Within r2SCAN+rVV10, the reaction O-HfCl(OH)2* + H2O → O-Hf(OH)3* + HCl (co-reactant's ligand exchange; following O-H* + HfCl4 → O-HfCl3* + HCl and then O-HfCl3* + H2O → O-HfCl2(OH)* + HCl and then O-HfCl2(OH)* + H2O → O-HfCl(OH)2* + HCl; the grafted Hf is bonded to one O and one OH of the surface) on α-cristobalite SiO2(101) with 4.9 single silanols per nm² (1.63 nm² cell) is found to have a change in the pre-reaction adsorption energy on including ZPE of 0.10 eV and a change in zero-point energy from the separated reactants to the separated products of -0.09 eV.
The etch step (*Si)2(*SiBr)SiBr + Br(g) → (*Si)2SiBr2 + *SiBr• (Br• breaking the Si-Si dimer bond) on (2×1) Si(100) with Br on every dimer atom, one each (1.18 nm² cell) was studied in r2SCAN+rVV10 (remark: without the halogen atom's spin-orbit coupling), where its ZPE contribution to the adsorption energy of the unreacted adsorbed state equals 0.01 eV.
Within r2SCAN+rVV10, the reaction O-H* + Hf(OtBu)4 → O-Hf(OtBu)3* + tBuOH (first ligand exchange) on hydroxylated HfO$_2$ (monoclinic) ($\bar{1}$11), 2.3 terminal + 2.3 bridging OH/nm^2 (1.31 nm² cell) is found to have a change in the pre-reaction adsorption energy on including ZPE of -0.02 eV and a change in zero-point energy from the separated reactants to the separated products of 0.00 eV.